Calculated properties

We ran TASK on tetragonal Cs8In4SeCl19 in I4/mmm (remark: doubtful: the run may have ended in a false, metastable or unconverged electronic or spin state) and found that its theoretical widest gap near the Fermi level is 3.197 eV and its theoretical gap between filled and empty levels is 0.000 eV. We ran DFT-r2SCAN on the (001) face of orthorhombic Sr3Pd2As3 in Cmcm (film thickness 7.9 Å) and found that its mean distance to the nearest neighbour is 2.743 Å, its distance between the film's outermost nuclei is 6.148 Å and its shortest distance between two atoms is 2.489 Å.